[DFT-r2SCAN] amorphous InGaZnO4 of low density (5.24 g/cm³), O atom (bonded to 1 In, 1 Ga and 1 Zn; 3.03 Å from the defect) at interstitial H (charge -1; as H on metal; nearest metals Zn at 1.8 Å, In at 1.9 Å, In at 2.8 Å, Ga at 2.8 Å and In at 3.1 Å) (remark: such values missed their lab check; a learned potential made the glass; usually not the lowest form at this charge): ¹⁷O quadrupolar coupling constant C_Q = 4.34 MHz, asymmetry η_Q of the quadrupole coupling tensor = 0.33